Crystal  Symmetry  Theory  Average distance d_avg from Rb to the 12 nearest atoms [Å]
Rb2HfBr4I2  C2/m  r²SCAN  3.945